Calculations on SiMe3(OMe) adsorbed on α-quartz SiO2(0001) with 9.7 geminal silanols per nm² (adsorbed without dissociation, 0.70/nm²) with ωB97M-V//r2SCAN+rVV10 (remark: the same calculation in r2SCAN+rVV10 missed its lab check) yield an Ead (negative values indicate attraction to the surface) of -0.65 eV.
Calculations on adsorbed PH3 on a fluorinated α-Al2O3 (0001) surface carrying 15.3 bridging F atoms per nm² (adsorbed without dissociation, 0.73/nm²) with ωB97M-V//r2SCAN+rVV10 (remark: not checked against measurements) yield an Ead (negative values indicate attraction to the surface) of -0.16 eV.
Calculations on adsorbed PH3 on unpassivated Si(100) with a p(2×2) buckled-dimer reconstruction (adsorbed without dissociation, 0.85/nm²) with RPBE-D3//r2SCAN+rVV10 (remark: the same calculation in r2SCAN+rVV10 missed its lab check) yield an Ead (negative values indicate attraction to the surface) of -1.08 eV.
Calculations on pyrrole adsorbed on bare Mo(110) (adsorbed without dissociation, 0.89/nm²) with r2SCAN+rVV10 (remark: this method missed its lab check) yield an Ead (negative values indicate attraction to the surface) of -2.49 eV.
Calculations on CO2 adsorbate on hydroxylated monoclinic HfO2(-111) with surface densities of 2.3 nm⁻² terminal OH, 2.3 nm⁻² bridging OH and 2.3 nm⁻² H2O (adsorbed without dissociation, 0.76/nm²) with RPBE-D3//r2SCAN+rVV10 (remark: not checked against measurements) yield an Ead (negative values indicate attraction to the surface) of -0.08 eV.